First-principles data

A Zn atom (bonded to 4 O; 3.12 Å from the defect) at an O vacancy (charge +2; the missing O was bonded to 1 In and 3 Zn; nearest metals In at 2.0 Å, Zn at 2.0 Å, Zn at 2.3 Å, Zn at 3.1 Å and Zn at 3.2 Å) in a-InGaZnO4 at a low density of 4.75 g/cm³ was studied in HSE06 on r²SCAN geometries (remark: such values missed their lab check; a learned potential made the glass), where its quadrupole coupling C_Q of ⁶⁷Zn equals 8.0 MHz.